NiTa2Se5 in C2/c by r²SCAN+rVV10 → density 7.64 g/cm³, energy above competing phases -26 meV/atom, cohesive energy 5.22 eV/atom, states at Fermi level 0.07 per eV per atom
LiGe in P4/mmm, No. 123 by r2SCAN → density 4.27 g/cm³, energy above competing phases 47 meV/atom, cohesive energy 2.98 eV/atom, states at Fermi level 0.27 per eV per atom [measured: LiGe (I41/a): density = 3.75 g/cm³]
Hg4CdS5 in C2 by r2SCAN → density 6.74 g/cm³, cohesive energy 2.08 eV/atom
Os$_4$LaNaP$_4$ in Cmmm, No. 65 by r²SCAN+rVV10 → density 10.18 g/cm³, energy above competing phases 45 meV/atom, cohesive energy 6.02 eV/atom, states at Fermi level 0.35 per eV per atom